Q: What does r2SCAN give for MgV4AlC2 (space group P-6m2)?
A: The unscreened Drude plasma energy is 2.87 eV, the minimum unscreened plasma energy over polarizations is 1.86 eV, the lowest volume plasmon energy Ep is 13.19 eV, the solar absorptance at zero transmittance is 47 %, the visible light transmittance of a 10 nm film is 25 % and the spectral width of the indefinite-permittivity range is 0.00 eV.

Q: What does r2SCAN give for NbCuGe (space group Pnma)?
A: The unscreened Drude plasma energy is 1.97 eV, the minimum unscreened plasma energy over polarizations is 1.82 eV, the lowest volume plasmon energy Ep is 19.00 eV, the solar absorptance at zero transmittance is 46 %, the visible light transmittance of a 10 nm film is 22 % and the spectral width of the indefinite-permittivity range is 0.00 eV.

Q: What does r2SCAN give for ThCu2Ge2 (space group I4/mmm)?
A: The unscreened Drude plasma energy is 3.74 eV, the minimum unscreened plasma energy over polarizations is 3.42 eV, the lowest volume plasmon energy Ep is 15.77 eV, the solar absorptance at zero transmittance is 45 %, the visible light transmittance of a 10 nm film is 20 % and the spectral width of the indefinite-permittivity range is 0.00 eV.

Q: What does r2SCAN give for Ta2VRu5 (space group Pbam)?
A: The unscreened Drude plasma energy is 3.29 eV, the minimum unscreened plasma energy over polarizations is 2.81 eV, the lowest volume plasmon energy Ep is 11.15 eV, the solar absorptance at zero transmittance is 41 %, the visible light transmittance of a 10 nm film is 11 % and the spectral width of the indefinite-permittivity range is 0.00 eV.